{"formula": "monoclinic ZrO2", "sg": "P21/c", "case": "F on O's site next to N on O's site, charge +1, spin 1/2, on the O site with 3 Zr at a mean 2.09 Å and the O site with 3 Zr at a mean 2.09 Å, about C1 symmetry, nucleus: Zr with 5 O at 2.05 to 2.22 Å, 1 N at 2.13 Å and 1 F at 2.35 Å, 2.13 Å from the atom with the most spin", "xc": "HSE06 hybrid DFT", "remark": "this charge is never the stable one; the isotropic part lacks core polarization", "Zr-91 spin-dipolar hyperfine constant A_dip (A∥ = A_iso + 2A_dip) [MHz]": -0.80}
{"formula": "HZO (HfZrO4)", "sg": "Pc, No. 7", "case": "H_i–Ti_Hf, polar orthorhombic phase, Hf and Zr in alternate (001) planes, charge 0, spin 1/2, about C1 symmetry, nucleus: Zr with 7 O at 2.04 to 2.26 Å, 3.33 Å from the atom with the most spin", "xc": "HSE06 hybrid DFT", "remark": "hardly checked against measurements for such a metal; the isotropic part lacks core polarization", "Zr-91 spin-dipolar hyperfine constant A_dip (A∥ = A_iso + 2A_dip) [MHz]": 0.20}